Calculated properties

According to rev-vdW-DF2, the acetylacetonate complex Rh(acac)(CO)2* splitting into Rh(acac)(CO)* and CO* on Rh(211) precovered to 11.2 B per nm² (1.78 nm² cell, acac: acetylacetonate) (remark: the surface itself rearranges) has a length of the breaking Rh-C bond in the transition state of 2.77 Å, a magnitude of the imaginary vibrational wavenumber at the saddle point, slab kept rigid of 115 cm⁻¹, a net adsorbate charge at the transition state from Bader analysis of -0.43 e and a ZPE correction to the forward barrier of -0.03 eV.

At the rev-vdW-DF2 level, the decomposition of Rh(C2H4)2* to Rh(C2H4)* + C2H4* on the (110) face of RhAl terminated by both aluminum and rhodium and carrying 11.9 Al adatoms per square nanometer (1.01 nm² surface supercell) shows a length of the breaking Rh-C bond in the transition state of 2.47 Å, a magnitude of the imaginary vibrational wavenumber at the saddle point, slab kept rigid of 72 cm⁻¹, a net adsorbate charge at the transition state from Bader analysis of -3.74 e and a ZPE correction to the forward barrier of -0.10 eV.